DFT results

crystal  symmetry  functional  remark  result
Pb4SnSe5  R-3m  DFT-LDA  doubtful: the gap is so narrow that the bands may be crossed or inverted  theoretical bandgap 0.13 eV
ordered Cd0.75Zn0.25O  Pmmm  GGA-PBE  -  average DOS within approximately ±0.4 eV of the Fermi level 0.039 states/eV per atom